Computed values

## Ta3Ge5Si (001) surface [C2], slab thickness = 13.5 Å
r2SCAN results
work function Φ: 4.55 eV